Simulation summary

Calculations on C3H6N6O in P2_1/c with HSE06 yield a calculated VBM–CBM gap of 4.35 eV.

With HSE06, we obtain for BaAg2Br4 in I-42d a calculated VBM–CBM gap of 3.46 eV.

With HSE06, we obtain for Rb2Ag2ThSe4 in C2/m a calculated VBM–CBM gap of 1.91 eV.

Calculations on Pr2ZnGeO6 in R-3 with r2SCAN (remark: 4f levels left out) yield a calculated VBM–CBM gap of 4.17 eV.

With HSE06, we obtain for Ba3Al2N4 in C2/c a calculated VBM–CBM gap of 2.27 eV.

With HSE06, we obtain for FrPu2F8 in C2/m a calculated VBM–CBM gap of 0.00 eV.

With r²SCAN+rVV10, we obtain for Na2Au2UTe4 in C2/m a calculated VBM–CBM gap of 0.25 eV.

Calculations on TlNpBr5 in C2/c with HSE06 yield a calculated VBM–CBM gap of 2.52 eV.

With r2SCAN, we obtain for SrNiPdAs2 in P4/nmm a calculated VBM–CBM gap of 0.00 eV.

Calculations on Rb2AcPaTe4 in P2/m with HSE06 yield a calculated VBM–CBM gap of 0.00 eV.

Calculations on PdSnP in P2_1/c with HSE06 yield a calculated VBM–CBM gap of 0.00 eV.

With r2SCAN, we obtain for Sr2CuO2F in R-3m a calculated VBM–CBM gap of 2.51 eV.

With HSE06, we obtain for SrThNb2O8 in I-4 a calculated VBM–CBM gap of 5.61 eV.

With HSE06, we obtain for PtSO4 in Ibam a calculated VBM–CBM gap of 3.11 eV.

Calculations on Ca5Zn2Sn5 in Immm with r2SCAN yield a calculated VBM–CBM gap of 0.00 eV.

With HSE06, we obtain for LiGdSn in P6_3mc a calculated VBM–CBM gap of 0.00 eV.

Calculations on KCoI3 in P6_3/mmc with r²SCAN+U+rVV10 yield a calculated VBM–CBM gap of 1.90 eV.

Calculations on KBiTe2O8 in C2/c with r2SCAN yield a calculated VBM–CBM gap of 2.47 eV.

Calculations on K4MgCdSn2 in P-6m2 with HSE06 yield a calculated VBM–CBM gap of 0.00 eV.

Calculations on CaSc2MgAu4 in R-3m with r2SCAN yield a calculated VBM–CBM gap of 0.00 eV.

With r2SCAN, we obtain for Li3AmO4 in I4/mmm a calculated VBM–CBM gap of 1.28 eV.

With HSE06, we obtain for C36H29N3O8 in P1 a calculated VBM–CBM gap of 2.24 eV.

With r²SCAN+rVV10, we obtain for CsTlCeBr6 in P-31c a calculated VBM–CBM gap of 1.22 eV.

Calculations on Ra3Ir2H12 in P-3m1 with r2SCAN yield a calculated VBM–CBM gap of 3.42 eV.